Simulation summary

* wet-etch step in which aqueous OH⁻ breaks the In-Sb bond of the InSb cluster model In(OH)2(H2O)-SbH2, reactants plus 3 explicit H2O, etchant conc. 1 M, hydrolysis route: PBE0-D3(BJ)/SMD//B3LYP-D4 (remark: this method missed its lab check; the metal has fewer neighbors than in many solids, so may react far more easily than its film; the metal may hold too few waters; ωB97M-V's barriers on metals are below measured ones) effective activation Gibbs energy at 25 °C (maximum rise above the lowest preceding minimum, reactants included) 131.0 kJ mol⁻¹, log10 of the pseudo-first-order Eyring rate constant per bond in s⁻¹ at 25 °C and 1 mol/L etchant -10.2
* RuSi (space group Pm-3m), off-center B_Si: RPBE (remark: not checked against measurements) formation energy relative to the most stable B site in the extreme Ru-rich limit, where a native defect has zero formation energy 0.00 eV, formation energy relative to the most stable B site in the extreme Si-rich limit, where a native defect has zero formation energy 0.25 eV, relative formation energy of B (most stable site = 0) at chemical potentials midway between the two limits 0.00 eV
* c-In2O3, pair made of a vacancy on the In sublattice and Hf at the In position, lowest-energy state along the hop path: r2SCAN (remark: not checked against measurements) relaxation volume (charge state -2, electron reservoir at the VBM) 3.8 Å^3, relaxation volume at charge -2, Fermi level at the bottom of the conduction band -7.0 Å^3
* the aqueous equilibrium [Zn(H2O)6]²⁺ + NH2OH ⇌ [Zn(NH2OH)(H2O)5]²⁺ + H2O, ligand, in any protonation state: hydroxylamine: ωB97M-V/C-PCM//B3LYP-D4 with no outer waters (remark: the same calculation in ωB97M-V/SMD missed its lab check; a structure keeps a stray imaginary mode) log10 of the stability constant at 25 °C 1.1
* Si-I, pair made of interstitial Li and substitutional Zn, spin magnetic moments of 1 and 0 μB in charge states 0 and -1, respectively: HISS (remark: such values missed their lab check) Eem^vert (e⁻ capture, initial q = 0) 0.83 eV, vertical electron photoionization energy of the defect in charge state -1 1.19 eV, classical (Franck-Condon) emission energy for radiative hole capture at charge -1 0.23 eV, vertical excitation energy from the VBM to the defect level, initial charge state 0 0.59 eV
* indium-doped wurtzite GaN (16.7% of cation sites), (0001) film, -2% epitaxial strain, one Ga40In8N48 SQS supercell, single-domain state: r2SCAN (remark: not checked against measurements) e33 0.60 C/m2, e31 -0.64 C/m2, e15 -0.42 C/m2, e31,f piezoelectric coefficient of a substrate-clamped film -0.80 C/m2
* bond-breaking step that turns adsorbed CHOH into adsorbed COH plus hydrogen adatom on N/Ti-terminated TiN(100): rev-vdW-DF2 (remark: not checked against measurements) ΔEr (each adsorbed species calculated separately) 1.08 eV
* *RuH2 → *RuH + *H on RuAl(100) (Al-terminated): RPBE//rev-vdW-DF2 (remark: this method puts whole depositions too far uphill) ΔEr (each adsorbed species calculated separately) 0.78 eV
* gas-phase dissociative electron attachment e⁻ + HfCl(NMe2) → HfCl + NMe2⁻: B2GP-PLYP-D3(BJ)//ωB97X-D3(BJ) (remark: not checked against measurements; the spin-orbit correction may lower a closed shell slightly too much; spin-contaminated) thermochemical onset at 0 K 3.78 eV
* gas-phase reaction Ti(SH)4 → Ti(SH)3 + SH: a collision-limit estimate on ωB97M(2)//PBE0-D3(BJ) (remark: not checked against measurements) common logarithm of an upper bound on the high-pressure-limit rate constant in s⁻¹ at 200 °C -15.4, common logarithm of an upper bound on the high-pressure-limit rate constant in s⁻¹ at 300 °C -9.4, common logarithm of an upper bound on the high-pressure-limit rate constant in s⁻¹ at 400 °C -5.3
* gaseous SiI(NMe2), name: (dimethylamido)iodosilicon: binary-encounter-Bethe (BEB) theory on Hartree-Fock orbitals with an ωB97M-V threshold (remark: not checked against measurements) total electron-impact ionization cross section at 70 eV 16.0 Å², total electron-impact ionization cross section at 100 eV 15.1 Å², total electron-impact ionization cross section at 200 eV 11.4 Å², total electron-impact ionization cross section at 500 eV 6.46 Å², total electron-impact ionization cross section at 1000 eV 3.86 Å²
* gas-phase reaction e + SOI2 → SOI + I⁺ + 2e: B2GP-PLYP-D3(BJ)//ωB97X-D3(BJ) (remark: not checked against measurements) thermochemical onset at 0 K 11.32 eV